ZrCa2O4 (P21/c)
functional: HSE06 hybrid DFT
calculated VBM–CBM gap: 5.59 eV

Au3NiLa4 (Pmm2)
functional: r2SCAN meta-GGA
calculated VBM–CBM gap: 0.00 eV

Ni3LiO4 (I41)
functional: r2SCAN+U
calculated VBM–CBM gap: 0.17 eV

Sn5In2Ru3 (I-43m), treated as non-magnetic
functional: r2SCAN meta-GGA
calculated VBM–CBM gap: 0.00 eV

KSbO2 (C2/c)
functional: HSE06 hybrid DFT
calculated VBM–CBM gap: 2.83 eV

Ba2SbI (R-3m)
functional: r2SCAN meta-GGA
calculated VBM–CBM gap: 1.33 eV

BeCuO2 (Pna21)
functional: r2SCAN+U
calculated VBM–CBM gap: 0.89 eV

Bi2Li3Na (P-3m1)
functional: HSE06 with spin-orbit coupling
calculated VBM–CBM gap: 0.00 eV